DFT results

a Si dangling bond (backed by three Si) near the interface of Al2O3 on Si(001) (0.5 Å into the Si from interface 2, the lower (001) face of Si against Al2O3, total charge 0, reaction: Si• + NH3 → Si-NH2 + H) was studied in r²SCAN+rVV10 (remark: one path at one site in one model; the bonds that change differ from those named; the end is hardly a minimum; the products have a lower arrangement; not checked against measurements), where its energy change from the isolated neutral dangling bond and gaseous NH3 to the final state equals 0.27 eV.